When Pt3Sb [Pm-3m] is calculated with r2SCAN, the net magnetization is 0.0 Bohr magnetons per atom. We ran r2SCAN on ordered Cs0.5Li0.5Sn [Fd-3m] and found that its net magnetization is 0.0 Bohr magnetons per atom.